Crystal  System  Theory  Remark  Result
gaseous ZrI⁺  triplet, cation of: zirconium monoiodide  B2GP-PLYP-D3(BJ)//ωB97X-D3(BJ)  the singlet is spin-contaminated, so the true gap is probably about twice this  singlet–triplet splitting ΔE$_{ST}$ (singlet minus triplet, no ZPE) 0.20 eV
OH-covered Cu$_{2}$O(100) (5.6 bridging OH per nm²), a model for native Cu oxide  reaction Ru(PhEt)(Et-chd) → Ru(PhEt)* + Et-chd (Ru(PhEt)(Et-chd) = (1-ethyl-1,4-cyclohexadiene)(ethylbenzene)ruthenium), 1.43 nm² cell  rev-vdW-DF2//r2SCAN+rVV10  not checked against measurements  reaction energy to the fully separated products, referenced to the separated reactants 1.11 eV